When Si: silicon with 2 Si and 1 Sn added, structure 14bd44 is calculated with PBEsol, the energy relative to the starting structure is -0.61 eV.